Calculated properties

1. reaction CuI* + Zn* → ZnI* + Cu* on Cu(111): rev-vdW-DF2 (remark: this method puts whole depositions too far uphill; an adsorbate has partly split) reaction energy for separately adsorbed reactants and products 0.13 eV
2. the reaction AlH2(dmap)* → AlH(dmap)* + H* on Al/Cu-terminated θ-CuAl2(101), dmap: 1-dimethylamino-2-propoxide: RPBE//rev-vdW-DF2 (remark: this method puts whole depositions too far uphill; a bond is so stretched that an adsorbate may be little more than its pieces) reaction energy for separately adsorbed reactants and products -0.38 eV
3. reaction ScCp2* → Sc(Cp)* + (Cp)* on Sc/Si-terminated ScSi(010) (axes c < a < b): rev-vdW-DF2 (remark: this method puts whole depositions too far uphill) reaction energy for separately adsorbed reactants and products 0.86 eV
4. dissociation step *CCHCHCO → *CHCHC + *CO on the (111) facet of Pt: optB88-vdW//rev-vdW-DF2 (remark: not checked against measurements) reaction energy for separately adsorbed reactants and products -0.28 eV